crystal & space group & case & method & remark & result \\
\hline
Fe3Se4 & R-3 & P substituting for Se (4-fold site), 1 in 16 & DFT-HSE06 & - & net spin magnetic moment per cell 29.01 Bohr magnetons; largest atomic spin magnetic moment 2.834 Bohr magnetons \\
Y2Si2O7 & P21/m & Cd substituting for Y, 1 in 8 & DFT-PBEsol & - & net spin magnetic moment per cell 1 Bohr magnetons; largest atomic spin magnetic moment 0.140 Bohr magnetons \\
TiMn$_2$S$_6$ & P$\bar{3}$m1 & Cl$_\text{S}$ (site 2 of 3), 1 of 24 replaced & DFT-HSE06 & - & net spin magnetic moment per cell 25 Bohr magnetons; largest atomic spin magnetic moment 3.734 Bohr magnetons \\
Sr2GeO4 & P21/c & Pt substituting for Ge, 1 in 4 & DFT-r2SCAN & - & net spin magnetic moment per cell 2 Bohr magnetons; largest atomic spin magnetic moment 0.749 Bohr magnetons \\
MnB2TiO6 & R-3 & Al substituting for B, 25% Al & DFT-PBEsol & - & net spin magnetic moment per cell 10 Bohr magnetons; largest atomic spin magnetic moment 4.231 Bohr magnetons \\
LiCaUF8 & I-4 & O substituting for F (3-fold site), 6.25% O & SOGGA & - & net spin magnetic moment per cell 0.999 Bohr magnetons; largest atomic spin magnetic moment 0.986 Bohr magnetons \\
BaZrWN$_4$ & P2$_1$/m & neutral V$_\text{Zr}$, periodic cell with 28 atoms & DFT-r2SCAN & - & net spin magnetic moment per cell 0.000 Bohr magnetons; largest atomic spin magnetic moment 0.501 Bohr magnetons \\
LiZrCoGe & F$\bar{4}$3m & neutral Co$_\text{Li}$, periodic cell with 32 atoms & r²SCAN+rVV10 & - & net spin magnetic moment per cell 2 Bohr magnetons; largest atomic spin magnetic moment 1.581 Bohr magnetons \\
tetragonal zircon BiVO$_4$ & - & Hf$_\text{Bi}$, 1 of 6 replaced & DFT-PBEsol & - & net spin magnetic moment per cell 1 Bohr magnetons; largest atomic spin magnetic moment 0.160 Bohr magnetons \\
trirutile Ta$_2$VO$_6$ & - & Mg$_\text{Ta}$, 1 of 8 replaced & mTASK & not the ground state & net spin magnetic moment per cell 9 Bohr magnetons; largest atomic spin magnetic moment 2.339 Bohr magnetons \\
Ti$_4$AgCu$_3$Al$_4$ & Amm2 & neutral V$_\text{Al}$ (next to 1 Ag, 2 Al, 3 Cu and 6 Ti), periodic cell with 36 atoms & DFT-HSE06 & doubtful & net spin magnetic moment per cell 18.08 Bohr magnetons \\
Sr$_2$TeBr$_2$ & R$\bar{3}$m & neutral Te$_\text{Br}$, periodic cell with 35 atoms & rVV10 & - & net spin magnetic moment per cell 1 Bohr magnetons; largest atomic spin magnetic moment 0.542 Bohr magnetons \\
ordered Sn$_{0.3125}$Ge$_{0.4375}$Si$_{0.25}$ & P3m1 & In$_\text{Sn}$ (next to 4 Ge), 1 of 15 replaced & DFT-PBEsol & doubtful & net spin magnetic moment per cell 0.451 Bohr magnetons; largest atomic spin magnetic moment 0.025 Bohr magnetons \\
In$_2$Al$_6$AsSb$_7$ & P3m1 & Pb$_\text{In}$ (next to 3 As and 1 Sb), 1 of 6 replaced & DFT-PBEsol & doubtful & net spin magnetic moment per cell 0.167 Bohr magnetons; largest atomic spin magnetic moment 0.016 Bohr magnetons \\
Ba$_2$MgO$_3$ & C2/c & As$_\text{O}$ (site 1 of 4), 1 of 12 replaced & r²SCAN+D3(BJ)-ATM & doubtful & net spin magnetic moment per cell 0.500 Bohr magnetons; largest atomic spin magnetic moment 0.210 Bohr magnetons \\
CsRbAgSb & P2$_1$/m & neutral V$_\text{Rb}$, periodic cell with 32 atoms & DFT-r2SCAN & - & net spin magnetic moment per cell 1 Bohr magnetons; largest atomic spin magnetic moment 0.083 Bohr magnetons \\
LuFe4Al8 & I4/mmm & neutral Al vacancy (14-fold site), 26-atom cell & DFT-r2SCAN & doubtful & net spin magnetic moment per cell 14.58 Bohr magnetons \\
Hf$_3$S$_3$Se$_2$Te & - & neutral V$_\text{S}$ in a sheet, periodic cell with 36 atoms & DFT-r2SCAN & doubtful: the moment doesn't fit the electron count, so bands are partly filled on this k-mesh & net spin magnetic moment per cell 0.506 Bohr magnetons; largest atomic spin magnetic moment 0.038 Bohr magnetons \\
α-B & R-3m & S substituting for B (7-fold site), 8.33% S & r²SCAN+rVV10 & - & net spin magnetic moment per cell 1 Bohr magnetons; largest atomic spin magnetic moment 0.319 Bohr magnetons \\
ε-InSe & P-6m2 & Cd substituting for In (site 2 of 2), 1 in 16 & DFT (LDA) & doubtful & net spin magnetic moment per cell 0.419 Bohr magnetons; largest atomic spin magnetic moment 0.022 Bohr magnetons \\
Zn$_3$V$_2$O$_8$ & Cmce & Re$_\text{V}$, 1 of 4 replaced & DFT-PBEsol & - & net spin magnetic moment per cell 2 Bohr magnetons; largest atomic spin magnetic moment 0.764 Bohr magnetons \\
ordered Cs$_{0.2}$Rb$_{0.8}$F & C2/m & neutral V$_\text{F}$ (next to 1 Cs and 5 Rb), periodic cell with 30 atoms & r²SCAN+D3(BJ) & - & net spin magnetic moment per cell 1 Bohr magnetons; largest atomic spin magnetic moment 0.027 Bohr magnetons \\
AlSCl & P21/m & neutral H interstitial, 48-atom cell & r²SCAN+D3(BJ) & - & net spin magnetic moment per cell 1 Bohr magnetons; largest atomic spin magnetic moment 0.257 Bohr magnetons \\
SrCl4 & P-1 & Te substituting for Cl (site 3 of 4), 1 in 24 & MS2 & - & net spin magnetic moment per cell 1 Bohr magnetons; largest atomic spin magnetic moment 0.461 Bohr magnetons \\